{"compound": "LaMn2Ni3", "space_group": "P6/mmm", "system": "(11-20) surface", "method": "r2SCAN", "surface energy [J/m²]": 1.6}
{"compound": "luzonite-type InGa3P4", "space_group": "P-43m", "method": "r²SCAN+rVV10", "shear modulus [GPa]": 49, "Young's modulus [GPa]": 124}